First-principles data

| compound | case | theory | remark | (0/-1) charge transition level above the VBM of GaAs [eV] |
|---|---|---|---|---|
| oxygen vacancy with F added, close to the interface between Al$_2$O$_3$ and Ga-terminated GaAs(001) | 0.1 Å into the amorphous Al2O3 from interface 1, the upper cation-terminated (001) face of GaAs against Al2O3 | r²SCAN | one site in one model; a metastable level in HSE06; the same calculation in HSE06 missed its lab check | 0.26 |